Simulation summary

When rhombohedral TlYS2 (R-3m) is calculated with DFT-PBEsol, the V/N is 25.0 Å³ per atom.